We ran ωB97M-V/SMD//B3LYP-D4 with no outer waters on [Ti(C6H4O2)(OH)2(H2O)2](aq) (distorted octahedral, singlet, ligand bound by 2 phenolic O; ligand, in any protonation state: catecholate) and found that its lowest Wiberg bond order from Ti to the ligand's phenolic O is 0.62, its highest Wiberg bond order from Ti to the ligand's phenolic O is 0.75, its Wiberg index W_Ti–OH is 0.96, its WBI_min(Ti–OH2) is 0.25 and its largest Ti–O(water) Wiberg bond index is 0.30.